Calculated properties

r2SCAN-L gives V2MoFe (Fm-3m) (remark: doubtful) an average v_F of 2.460 10⁵ m/s.

r2SCAN+SOC gives MoAu (P21/m) an average v_F of 6.084 10⁵ m/s.